At the r²SCAN+rVV10 level, Tl4Au3Te4 (space group P2/m) shows an E_form of -0.18 eV atom⁻¹.

At the r2SCAN level, monoclinic silver calcium fluoride (AgCaF₅) (space group #15) (NM calculation) shows an E_form of -2.47 eV atom⁻¹.

At the HSEsol level, tetragonal lithium indium telluride (Li₅InTe₄) (space group #82) shows an E_form of -0.93 eV atom⁻¹.

According to PBE, monoclinic CsCr₅Te₂Se₆ (space group #12) has an E_form of -0.54 eV atom⁻¹.

According to r2SCAN, tetragonal potassium silver vanadium sulfide (KAg₂VS₄) (space group #121) has an E_form of -0.78 eV atom⁻¹.

At the r2SCAN level, hexagonal Rh-Tl-Pb compound Rh₃Tl₂Pb (space group #191) shows an E_form of -0.07 eV atom⁻¹.

At the r²SCAN+rVV10 level, triclinic Tl₃As₂Cl₉ (space group #2) (NM calculation) shows an E_form of -0.99 eV atom⁻¹.

According to r2SCAN, Y3FeO6 (space group Amm2) has an E_form of -3.31 eV atom⁻¹.

According to r²SCAN+rVV10, tetragonal cesium cadmium chloride (Cs₃CdCl₅) (space group #140) has an E_form of -2.05 eV atom⁻¹.

At the r2SCAN level, hexagonal barium aluminum silicide (Ba₂AlSi₃) (space group #191) shows an E_form of -0.45 eV atom⁻¹.

At the r2SCAN level, Ti2MoB4 (space group Pmm2) shows an E_form of -0.96 eV atom⁻¹.

According to r²SCAN+rVV10, hexagonal cesium manganese zinc antimonide (CsMn₂Zn₂Sb₃) (space group #194) has an E_form of -0.27 eV atom⁻¹.

At the r2SCAN level, BaBe2(BO3)2 (space group Fddd) shows an E_form of -2.95 eV atom⁻¹.

According to r2SCAN, hexagonal Hf-Nb-Ir compound Hf₃Nb₂Ir₃ (space group #193) has an E_form of -0.79 eV atom⁻¹.

At the PBE level, rhombohedral thallium neodymium telluride (TlNdTe₂) (space group #166) shows an E_form of -1.08 eV atom⁻¹.

At the r2SCAN level, CsCd3ScTe5 (space group R3m) shows an E_form of -0.91 eV atom⁻¹.

At the r2SCAN level, cubic Cs₂TlSbF₆ (space group #225) shows an E_form of -2.55 eV atom⁻¹.

At the r²SCAN+U level, Li2CoSiO4 (space group I-42m) shows an E_form of -2.42 eV atom⁻¹.

According to r2SCAN, cubic Tm-Pd-Cu compound TmPd₆Cu (space group #225) has an E_form of -0.46 eV atom⁻¹.

According to r2SCAN, orthorhombic europium iridium silicide (EuIr₄Si₂) (space group #65) has an E_form of -0.66 eV atom⁻¹.

According to r²SCAN+U, monoclinic manganese fluoride (Mn₂F₅) (space group #12) has an E_form of -2.85 eV atom⁻¹.

According to r2SCAN, Nb3Mn6Fe2B4 (space group Immm) has an E_form of -0.36 eV atom⁻¹.

According to PBE, tetragonal La-Al compound La₃Al (space group #139) has an E_form of -0.17 eV atom⁻¹.

At the r2SCAN level, tetragonal Pd(BF₄)F (space group #85) shows an E_form of -2.33 eV atom⁻¹.